DFT results

Within MS-PBEl, In4AlP2N3 (space group Imm2) is found to have a mixing energy relative to In4AlP5 and In4AlN5 in the Imm2 structure of 151.1 meV/atom.